LAK on r2SCAN geometries run on amorphous InGaZnO4 of low density (5.24 g/cm³), Ga atom (bonded to 4 O at 1.86 to 1.94 Å), defect-free, quenched sample 2 (remark: such values missed their lab check; a learned potential made the glass) finished: ⁷¹Ga QCC (C_Q) = 20.2 MHz
r2SCAN meta-GGA run on amorphous In-Ga-Zn oxide (In:Ga:Zn = 1:4:1), Ga atom (with a share of the trapped electrons; neighbours O at 1.85, 1.85 and 1.97 Å; nearest metal Ga at 2.51 Å; 1.62 Å from the defect) at an O vacancy (charge 0; the missing O was bonded to 3 Ga; nearest metals Ga at 1.4 Å, Ga at 1.6 Å, Ga at 2.1 Å, Ga at 2.8 Å and Ga at 3.4 Å) (remark: such values missed their lab check; a learned potential made the glass) finished: ⁷¹Ga QCC (C_Q) = 25.6 MHz, η (EFG) = 0.68
HSE06 on r2SCAN geometries run on Ga2O3 in the amorphous phase, Ga atom (bonded to 5 O; 3.92 Å from the defect) at interstitial H (charge -1; as H on metal; nearest metals Ga at 1.5 Å, Ga at 2.7 Å, Ga at 2.9 Å, Ga at 3.1 Å and Ga at 3.4 Å) (remark: such values missed their lab check; a learned potential made the glass; usually not the lowest form at this charge) finished: ⁷¹Ga QCC (C_Q) = -10.6 MHz
r2SCAN meta-GGA run on amorphous In-Ga-Zn oxide (In:Ga:Zn = 2:3:1), Ga atom (bonded to 4 O; 2.92 Å from the defect) at interstitial H (charge -1; as H on metal; nearest metals In at 1.8 Å, In at 2.1 Å, Ga at 2.9 Å, In at 3.0 Å and Ga at 3.4 Å) (remark: such values missed their lab check; a learned potential made the glass; usually not the lowest form at this charge) finished: ⁷¹Ga QCC (C_Q) = 12.3 MHz, η (EFG) = 0.87
HSE06 on r2SCAN geometries run on a-InGaZnO (In:Ga:Zn = 4:1:1), Ga atom (bonded to 4 O; to 5 O without the defect; 2.95 Å from the defect) at an O vacancy holding one H (charge -1; as H on metal; the missing O was bonded to 1 In and 2 Ga; nearest metals Zn at 1.7 Å, In at 1.8 Å, In at 2.3 Å, In at 2.4 Å and Ga at 3.5 Å) (remark: such values missed their lab check; a learned potential made the glass; metals trap two of the electrons, and in HSE06 such forms are almost never as stable as charge +1) finished: ⁷¹Ga QCC (C_Q) = 23.3 MHz
HSE06 on r2SCAN geometries run on a-InGaZnO (In:Ga:Zn = 2:1:1), Ga atom (bonded to 4 O; 3.45 Å from the defect) at an O vacancy holding one H (charge -1; as H on metal; the missing O was bonded to 2 In and 1 Ga; nearest metals Ga at 1.5 Å, In at 1.7 Å, In at 2.3 Å, Ga at 3.8 Å and In at 3.9 Å) (remark: such values missed their lab check; a learned potential made the glass; metals trap two of the electrons, and in HSE06 such forms are almost never as stable as charge +1) finished: ⁷¹Ga QCC (C_Q) = 20.5 MHz
r2SCAN meta-GGA run on indium gallium oxide (amorphous, 1 In per 5 Ga), Ga atom (bonded to 4 O; 3.33 Å from the defect) (the higher in coupling of 2 such) at an O vacancy (charge +2; the missing O was bonded to 3 Ga; nearest metals Ga at 2.0 Å, Ga at 2.1 Å, Ga at 2.5 Å, In at 3.0 Å and Ga at 3.3 Å) (remark: such values missed their lab check; a learned potential made the glass) finished: ⁷¹Ga QCC (C_Q) = 17.0 MHz, η (EFG) = 0.60
HSE06 on r2SCAN geometries run on indium gallium oxide (amorphous, 3 In per 1 Ga), Ga atom (bonded to 4 O; 3.00 Å from the defect) at interstitial H (charge -1; as a hydroxyl; nearest metals In at 2.6 Å, Ga at 2.8 Å, Ga at 2.8 Å, In at 2.9 Å and Ga at 3.0 Å) (remark: such values missed their lab check; a learned potential made the glass; it may ionize in a larger cell; metals trap two of the electrons, and in HSE06 such forms are almost never as stable as charge +1) finished: ⁷¹Ga QCC (C_Q) = 23.6 MHz
r2SCAN with semicore states run on amorphous In-Ga-Zn oxide (In:Ga:Zn = 1:1:2), Ga atom (bonded to 4 O at 1.80 to 1.89 Å), defect-free, quenched sample 5 (remark: such values missed their lab check; a learned potential made the glass; the sign means little, as η is near 1) finished: ⁷¹Ga QCC (C_Q) = -16.8 MHz
LAK on r2SCAN geometries run on gallium zinc oxide (amorphous, 1 Ga per 5 Zn), Ga atom (bonded to 4 O; 3.13 Å from the defect) at interstitial H (charge -1; as H on metal; nearest metals Ga at 1.6 Å, Zn at 2.0 Å, Zn at 2.8 Å, Zn at 2.9 Å and Zn at 3.1 Å) (remark: such values missed their lab check; a learned potential made the glass; usually not the lowest form at this charge; includes a lasting rearrangement of the glass) finished: ⁷¹Ga QCC (C_Q) = -19.1 MHz
r2SCAN with semicore states run on amorphous In-Ga-Zn oxide (In:Ga:Zn = 1:3:2), Ga atom (bonded to 5 O at 1.86 to 2.05 Å), defect-free, quenched sample 2 (remark: such values missed their lab check; a learned potential made the glass) finished: ⁷¹Ga QCC (C_Q) = 29.2 MHz
LAK on r2SCAN geometries run on a-InGaZnO (In:Ga:Zn = 2:2:1), Ga atom (bonded to 5 O at 1.82 to 2.02 Å), quenched sample no. 5, free of defects (remark: such values missed their lab check; a learned potential made the glass) finished: ⁷¹Ga QCC (C_Q) = -9.2 MHz
LAK on r2SCAN geometries run on gallium zinc oxide (amorphous, 2 Ga per 1 Zn), Ga atom (bonded to 4 O at 1.82 to 1.88 Å), quenched sample no. 2, free of defects (remark: such values missed their lab check; a learned potential made the glass) finished: ⁷¹Ga QCC (C_Q) = -13.6 MHz
r2SCAN with semicore states run on a-InGaZnO (In:Ga:Zn = 2:1:3), Ga atom (bonded to 4 O at 1.84 to 1.90 Å), quenched sample no. 2, free of defects (remark: such values missed their lab check; a learned potential made the glass) finished: ⁷¹Ga QCC (C_Q) = -8.9 MHz
LAK on r2SCAN geometries run on indium gallium oxide (amorphous, 1 In per 1 Ga), Ga atom (neighbours O at 1.85, 1.87 and 1.88 Å; H at 1.54 Å; nearest metal Ga at 3.00 Å; 1.54 Å from the defect) at an O vacancy holding one H (charge -1; as H on metal; the missing O was bonded to 2 In and 1 Ga; nearest metals In at 1.8 Å, In at 2.1 Å, Ga at 2.1 Å, In at 3.7 Å and Ga at 3.7 Å) (remark: such values missed their lab check; a learned potential made the glass; metals trap two of the electrons, and in HSE06 such forms are almost never as stable as charge +1) finished: ⁷¹Ga QCC (C_Q) = -23.7 MHz, η (EFG) = 0.64
r2SCAN meta-GGA run on gallium zinc oxide (amorphous, 5 Ga per 1 Zn), Ga atom (bonded to 4 O and 1 H; to 4 O without the defect; 2.18 Å from the defect) at interstitial H (charge -1; as H on metal; nearest metals Ga at 1.7 Å, Ga at 2.0 Å, Ga at 2.2 Å, Ga at 2.7 Å and Ga at 2.9 Å) (remark: such values missed their lab check; a learned potential made the glass; usually not the lowest form at this charge) finished: ⁷¹Ga QCC (C_Q) = -19.9 MHz, η (EFG) = 0.37
r2SCAN meta-GGA run on gallium zinc oxide (amorphous, 1 Ga per 2 Zn), Ga atom (bonded to 4 O; 3.45 Å from the defect) at interstitial H (charge -1; as H on metal; nearest metals Ga at 1.6 Å, Zn at 1.8 Å, Zn at 2.8 Å, Ga at 2.9 Å and Ga at 2.9 Å) (remark: such values missed their lab check; a learned potential made the glass; usually not the lowest form at this charge; the sign means little, as η is near 1) finished: ⁷¹Ga QCC (C_Q) = 6.8 MHz, η (EFG) = 0.91
LAK on r2SCAN geometries run on indium gallium oxide (amorphous, 1 In per 2 Ga), Ga atom (bonded to 4 O at 1.82 to 1.92 Å) (the higher in coupling of 2 such), quenched sample no. 2, free of defects (remark: such values missed their lab check; a learned potential made the glass) finished: ⁷¹Ga QCC (C_Q) = 20.6 MHz
HSE06 on r2SCAN geometries run on a-InGaZnO (In:Ga:Zn = 1:2:1), Ga atom (bonded to 4 O; to 5 O without the defect; 2.09 Å from the defect) at an O vacancy (charge 0; the missing O was bonded to 1 In, 2 Ga and 1 Zn; nearest metals Ga at 1.6 Å, In at 1.7 Å, Ga at 2.1 Å, Zn at 2.5 Å and Zn at 3.6 Å) (remark: such values missed their lab check; a learned potential made the glass) finished: ⁷¹Ga QCC (C_Q) = 23.9 MHz